First-principles data

Compound  Space group  Method  Rms displacement along one axis at 298 K (Mg) [Å]  Rms displacement along one axis at 298 K (Zn) [Å]  Rms displacement along one axis at 298 K (Si) [Å]  Rms displacement along one axis at 298 K (As) [Å]
MgZnSi2As4  I-4  r2SCAN  0.110  0.109  0.087  0.089